Computed values

With r2SCAN, we obtain for BaTiSi3O9 (space group P-6c2) an electronic contribution to the dielectric constant from r2SCAN of 3.13.
With r2SCAN, we obtain for tetragonal NaInTe2 (space group #140) an electronic contribution to the dielectric constant from r2SCAN of 8.19.